Mo₄FeCoB₄ (P4/m, no. 83), (110) biaxial strain, ε = -1% | r2SCAN+rVV10 | net magnetization: 0.3 μB per atom
Au₃Sn (P-6m2, no. 187), under 5 GPa | LDA | calculated E_gap: 0.0 eV
NiH₂O₂, two-dimensional crystal | LDA+U | conduction band minimum below the vacuum level: 1.5 eV
HfGeO4 (Cmmm), on the lattice of TiGeO4 | SevenNet-0 (machine-learned potential) (remark: without LO-TO splitting) | maximum zone-center phonon frequency (no LO-TO splitting): 880 cm-1
ilmenite-type manganese metastannate, sheared by +0.75% between the [11-20] and [0001] axes | SevenNet-l3i5 (machine-learned potential) (remark: not the ground state) | elastic strain energy: 0.078 meV per atom | τ: 0.267 GPa
Al₃GaP₄ (P-43m, no. 215), (111) biaxial strain, ε = +1.6% | PBEsol (remark: doubtful) | me*: 0.46 m0
CoPt₂Si₆ (I4/mmm, no. 139) | PW91 (remark: doubtful: it includes the strain energy of another functional's geometry) | E_f: -0.4 eV/atom
Ca₂MnSn₂O₇ (P-42₁m, no. 113) | PBE+U | max. atomic spin moment ms: 4.560 Bohr magnetons